Formula	Case	Functional	Remark	Isotropic ²⁹Si hyperfine coupling a [MHz]	Axial ²⁹Si hyperfine coupling b (A∥ = a + 2b) [MHz]
4H-SiC	Si_C–Mg_Si center, 4H polytype, charge +3, spin 1/2, on the quasi-cubic site of C and the quasi-cubic site of Si, about Cs symmetry, nucleus: Si with 3 C at 1.83 to 1.91 Å and 1 Mg at 2.37 Å, with the most spin, mean of 2 alike	DD-PBE0 on HSE06 geometries	the isotropic part lacks core polarization	-125	-36.8
Si-I	Tiᵢ, charge 0, spin 1, about C3v symmetry, nucleus: Si with 4 Si at 2.36 Å, 5.96 Å from the atom with the most spin, mean of 3 alike	PBEsol on HSE06 geometries	the ground state is unsure; the isotropic part lacks core polarization	2.11	-0.14